Calculated properties

Q: What does DD-RSH-CAM give for a Cu substitutional on Ge (Cu_Ge) in quartz-type germanium dioxide (remark: this charge state isn't settled)?
A: The closest copper–oxygen distance, charge state +5 is 1.78 Å, the displacement of Cu from the lattice site in charge state +5 is 1.72 Å, the closest copper–oxygen distance, charge state +4 is 1.93 Å and the displacement of Cu from the lattice site in charge state +4 is 2.41 Å.